First-principles data

## hydroxylated α-cristobalite SiO<sub>2</sub>(101) (single silanols, 4.9 OH/nm²), reaction O-AlCl2* + H2 → O-AlHCl* + HCl (co-reactant's ligand exchange; following O-H* + AlCl3 → O-AlCl2* + HCl; the grafted Al is bonded to one O and one OH of the surface), simulation box cross-sectional area: 1.63 nm2
r2SCAN+rVV10 results
TS bond length of the new H-Cl bond: 1.74 angstrom
TS bond length of the new Al-H bond: 1.73 angstrom
H-H distance at the transition state (a bond that the reaction breaks): 0.89 Å
saddle-point distance R(Al···Cl) of the bond broken in the reaction: 2.98 angstrom
lower bound for the imaginary frequency ν‡ at the saddle point: 291 cm^-1